Computed values

When lead hydroxide (Pb(OH)$_2$) in C2/c, monoclinic is calculated with r2SCAN+rVV10, the energy above the lowest-energy combination of other phases is 11 meV/atom.
We ran PBE on LaPd2H7 in P4/mmm and found that its crystal density is 5.94 g/cc, its energy above the lowest-energy combination of other phases is 122 meV/atom, its atomization energy per atom is 2.92 eV atom⁻¹ and its Fermi-level density of states is 0.20 per eV per atom.
When Zr6OsSb2 in P-62m is calculated with r²SCAN, the formation energy per atom is -0.65 eV atom⁻¹.
We ran HSE06 on As$_2$BaInRb in Cmc2$_1$, orthorhombic and found that its total magnetic moment per atom is 0.00 μB/atom.
We ran HSE06 on Sr3Mn4Hg2P6 in C2/m and found that its theoretical minimum direct band gap is 1.23 eV and its theoretical band-gap energy (incl. SOC) is 1.23 eV.
When AuBr$_6$IrRb$_2$ in Fm-3m, cubic is calculated with r2SCAN+rVV10, the formation energy per atom is -0.89 eV atom⁻¹.
We ran r²SCAN on Hg3RhSe2F5 in Cm and found that its crystal density is 6.97 g/cc, its energy above the lowest-energy combination of other phases is 33 meV/atom and its atomization energy per atom is 2.72 eV atom⁻¹.
When GeSSe in Cc, monoclinic (temperature: 300, bands: hse06, carriers: holes, doping: 19) is calculated with derived from HSE06 and from r2SCAN's bands fitted to HSE06's (with spin-orbit coupling), the theoretical band-gap energy (incl. SOC) is 3.10 eV.